Computed values

When InSn (space group P6₃/mmc, hexagonal) is calculated with revTPSS (remark: doubtful), the total-energy difference E − E_C2/m is 146.6 meV/atom.